Simulation summary

Task: estimate the PBEsol on HSE06 geometries result for the sulfur-yttrium pair (S<sub>O</sub>–Y<sub>Hf</sub>) in monoclinic HfO<sub>2</sub> in P2<sub>1</sub>/c (charge 0, spin 1/2, on the O site with 3 Hf at a mean 2.08 Å, about C1 symmetry, nucleus: O with 3 Hf at 2.08 to 2.15 Å, 2.56 Å from the atom with the most spin) (remark: this charge is never the stable one).
Answer: ¹⁷O isotropic hyperfine coupling constant -6.26 MHz, electron–nuclear dipolar coupling constant T for ¹⁷O (A∥ = A<sub>iso</sub> + 2T) -6.64 MHz, ¹⁷O C<sub>Q</sub> -1.12 MHz and Voronoi atomic spin population ρ 0.042 electrons